First-principles data

With DFT-PBEsol, we obtain for MnCu4Al5 (P4/mmm) (-2.25% biaxial strain in the (100) plane) a lattice parameter c of 14.15 Å, a crystallographic density D<sub>x</sub> of 5.842 g/cm^3, an average nearest-neighbor distance ⟨d<sub>NN</sub>⟩ of 2.525 Å, a smallest first-neighbour distance of copper of 2.534 Å, a largest Cu–ligand distance in the first coordination shell of 3.075 Å and a relative change in the (100) interplanar spacing of 3.669 %.